Calculated properties

Calculations on MnCo2Pb3 in Cmmm with r²SCAN yield a formation energy of 0.2 eV per atom.
With PET-MAD-S 1.6 (machine-learned potential), we obtain for Na2SrSbH in P4/mmm a formation energy of -0.7 eV per atom.
With SevenNet-0 (machine-learned potential), we obtain for Cu5Pb in #155 a formation energy of 0.2 eV per atom.
With SCAN, we obtain for Zn4SSe2Te in #38 (remark: doubtful: it includes the strain energy of another functional's geometry) a formation energy of -0.7 eV per atom.
Calculations on LaIrAl6 in #123 with LAK (remark: doubtful: it includes the strain energy of another functional's geometry) yield a formation energy of -0.6 eV per atom.
Calculations on PtNiGe2 in #26 with r²SCAN yield a formation energy of -0.4 eV per atom.
With HSE06+D3(BJ), we obtain for HfZr3SeTe7 in #6 a formation energy of -1.1 eV per atom.
With PET-OMat-S (machine-learned potential), we obtain for Li2Be2PAs in #99 a formation energy of -0.5 eV per atom.
With r²SCAN, we obtain for NbV2Au3 in P4/mmm a formation energy of 0.0 eV per atom.
With r²SCAN, we obtain for NbVCu2Ge4 in #99 a formation energy of -0.2 eV per atom.
With SCAN+rVV10, we obtain for Te2AsPSe in C2/m a formation energy of 0.1 eV per atom.
Calculations on NaLa2TaS6 in #14 with BEEF-vdW (remark: doubtful: it includes the strain energy of another functional's geometry) yield a formation energy of -1.7 eV per atom.